First-principles data

Al$_{2}$B$_{3}$N$_{5}$ (Cm, #8), biaxial ε$_{∥}$ = -3%, (001) plane; DFT (PBE); calculated band gap 2.32 eV
In$_{3}$PAs$_{2}$ (P6$_{3}$mc, #186); PET-OMat-S+D3(BJ) (machine-learned potential); elastic constant C44 22.26 GPa; Poisson's ratio (Hill average) 0.296; Vickers hardness (empirical estimate) 3.955 GPa; longitudinal speed of sound in a polycrystal 4.139 km/s; transverse speed of sound in a polycrystal 2.228 km/s; elastic Debye temperature 245.2 K
PdPtSi$_{4}$ (R$\bar{3}$m, #166); DFT (PBEsol); density of states within about 0.2 eV of the Fermi level 0.460 states/eV per atom
Pt (platinum); WC (remark: doubtful); density of states within about 0.4 eV of the Fermi level 1.560 states/eV per atom